DFT results

We ran r2SCAN+D3(BJ) on triclinic Li$_{4}$TeO$_{5}$ (P$\bar{1}$) (ε$_{biax}$ = -4.5% in the (010) plane) and found that its calculated smallest direct gap is 3.830 eV.
We ran GGA-PBEsol on trigonal CaMg$_{2}$Sb$_{2}$ (P$\bar{3}$m1) (ε$_{biax}$ = +0.75% in the (0001) plane) (remark: doubtful) and found that its static dielectric constant is 17.1.